SevenNet-l3i5 (machine-learned potential) predicts that Sc₆O (space group P3̄1m) has a bulk modulus of 137 GPa.
DFT-PBEsol gives Co₄La₂B₂SiGe (space group Amm2) a bulk modulus of 124 GPa.
DFT-PBEsol gives Ga₃BN₄ (space group P4̄3m) a bulk modulus of 224 GPa.
DFT-PBEsol predicts that NiTi₂Si₂ (space group P4/mbm) has a bulk modulus of 172 GPa.
DFT-PBEsol gives Sn₂Hf₂SeS (space group P4mm) a bulk modulus of 112 GPa.
DFT-PBEsol gives ZnNa₄Sb₂ (space group R3̄m) a bulk modulus of 18 GPa.
DFT-HSE06 gives AgPdSc (space group Cmcm) a bulk modulus of 106 GPa.
DFT-PBEsol gives Cd₂TeSe (space group P4̄m2) a bulk modulus of 46 GPa.
MACE-MPA-0 (machine-learned potential) gives SrGaTlS4 (space group P4/nbm) a bulk modulus of 30 GPa.
DFT-PBEsol gives Au2In2BiSb (space group P-4m2) a bulk modulus of 76 GPa.
PET-OMat-S (machine-learned potential) gives AuRuZrMg (space group P4mm) a bulk modulus of 114 GPa.
DFT-HSE06 gives WSnSrO₆ (space group P312) a bulk modulus of 96 GPa.